Calculated properties

CsUCuS3 [Cmcm]
functional: PBEsol+SOC
density of states within about 0.4 eV of the Fermi level: 0.848 states/eV per atom
largest spin moment on one atom: 1.620 μB
largest orbital moment on one atom, in size: 2.259 μB

tetragonal Ir4Mo5Rh [#123], substitutional W impurity at the Mo site (site 2 of 3), dopant: W, 20%
functional: PBEsol
density of states within about 0.4 eV of the Fermi level: 0.603 states/eV per atom

Ba4Sr4Ca5 [P-1], neutral Sr-on-Ca antisite (next to 4 Ba and 8 Ca), 26-atom cell
functional: r2SCAN
density of states within about 0.4 eV of the Fermi level: 1.399 states/eV per atom

orthorhombic InMo5V6 [#71]
functional: PBEsol
density of states within about 0.4 eV of the Fermi level: 0.802 states/eV per atom
shear modulus (Hill average): 73.03 GPa
Young's modulus (Hill average): 197.3 GPa
highest zone-centre vibration of the computed cell: 307.4 cm⁻¹
Poisson's ratio (Hill average): 0.351
longitudinal speed of sound in a polycrystal: 6.062 km/s

tetragonal Ge9Sn [#119], substitutional Bi impurity at the Sn site, 1 of 5 replaced
functional: BLYP
density of states within about 0.4 eV of the Fermi level: 0.134 states/eV per atom

triclinic P4Zr7 [#2], substitutional S impurity at the P site (site 4 of 4), 1 of 16 replaced
functional: PBEsol
density of states within about 0.4 eV of the Fermi level: 0.677 states/eV per atom

orthorhombic SZr3 [#63], substitutional Br impurity at the S site, 1 of 6 replaced
functional: MS-PBEl
density of states within about 0.4 eV of the Fermi level: 0.697 states/eV per atom

orthorhombic Ni5PPt6 [#71], substitutional Pd impurity at the Ni site (site 3 of 3), dopant: Pd, 20%
functional: HSE06
density of states within about 0.4 eV of the Fermi level: 0.281 states/eV per atom
spin polarisation near the Fermi level: -9.69 %
net spin moment of the cell: 6.026 μB
largest spin moment on one atom: 1.405 μB

MoFe4Pt [F-43m], Pb substituting for Mo, 1 in 4
functional: r2SCAN
remark: doubtful
density of states within about 0.4 eV of the Fermi level: 0.683 states/eV per atom
spin polarisation near the Fermi level: -35.12 %
net spin moment of the cell: 38.36 μB
largest spin moment on one atom: 2.744 μB

hexagonal Se2SnTa [#194], substitutional Hf impurity at the Ta site, 1 of 8 replaced
functional: HSE06
density of states within about 0.4 eV of the Fermi level: 0.348 states/eV per atom

tetragonal Ge2HfTaV2 [#99], substitutional Ti impurity at the Hf site, 1 of 4 replaced
functional: r2SCAN
density of states within about 0.4 eV of the Fermi level: 0.441 states/eV per atom

monoclinic Nb2Ru7Ta2Ti3 [#6], neutral Ru monovacancy (site 3 of 7), 28-atom supercell
functional: r2SCAN
density of states within about 0.4 eV of the Fermi level: 0.593 states/eV per atom

rhombohedral Pd3Se8 [#148], substitutional Fe impurity at the Pd site, 1 of 9 replaced
functional: HSE03
density of states within about 0.4 eV of the Fermi level: 0.428 states/eV per atom

B2 CoSi
functional: r2SCAN
density of states within about 0.4 eV of the Fermi level: 0.493 states/eV per atom
spin polarisation near the Fermi level: -63.54 %
largest spin moment on one atom: 0.966 μB

Co2Ni2Cu3 [R3m]
functional: PBEsol
density of states within about 0.4 eV of the Fermi level: 0.969 states/eV per atom
spin polarisation near the Fermi level: -45.24 %
largest spin moment on one atom: 1.611 μB

tetragonal BiPd12Sn3 [#123]
functional: r2SCAN+D3(BJ)-ATM
density of states within about 0.4 eV of the Fermi level: 0.285 states/eV per atom

tetragonal Bi2InPd7Te2 [#139]
functional: HSE06
density of states within about 0.4 eV of the Fermi level: 0.320 states/eV per atom

orthorhombic MoSiZr [#62]
functional: HISS
density of states within about 0.4 eV of the Fermi level: 0.319 states/eV per atom

trigonal AuCoIn3 [#156], substitutional Pb impurity at the In site (9-fold site), 1 of 18 replaced
functional: HSE06
density of states within about 0.4 eV of the Fermi level: 0.270 states/eV per atom

tetragonal MgPd6Ta [#123]
functional: PBEsol
density of states within about 0.4 eV of the Fermi level: 0.540 states/eV per atom

beta1-Cu3Al [Fm-3m], Ga substituting for Al, 1 in 8
functional: PBEsol
density of states within about 0.4 eV of the Fermi level: 0.273 states/eV per atom

cubic quadruple perovskite CdMn7O12, neutral Mn monovacancy (6-fold site), 40-atom supercell
functional: HSE06
density of states within about 0.4 eV of the Fermi level: 0.085 states/eV per atom
spin polarisation near the Fermi level: 100 %
net spin moment of the cell: 47 μB
largest spin moment on one atom: 3.509 μB

cubic Co7Ta [#225]
functional: BEEF-vdW
density of states within about 0.4 eV of the Fermi level: 1.094 states/eV per atom
spin polarisation near the Fermi level: -60.78 %
largest spin moment on one atom: 1.919 μB

trigonal AgF6Te [#163]
functional: PBEsol+D3(BJ)
density of states within about 0.4 eV of the Fermi level: 0.191 states/eV per atom